Computed values

* bare α-Al2O3(0001), Cl atom (bonded to B) of intact adsorbed BCl3, coverage 0.73 per nm²: r2SCAN on r2SCAN+rVV10 geometries (remark: at best metastable, as a reacted form is lower; a bond of the surface opens) ground-state Bader charge of Cl -0.71 e, Bader charge on Cl in the core-hole state, including the charge of the hole 0.01 e, core-hole-induced increase in the adsorbate's Bader electron count (overestimates CT) 0.16